Formula  Symmetry  System  Theory  WF [eV]
CoNiSi4  P4/mmm  (101) surface, 6.2 Å film  DFT-PBE  5.07
diruthenium phosphide(010) slab  Pnma, No. 62  5.8 Å slab  DFT-PBE  4.86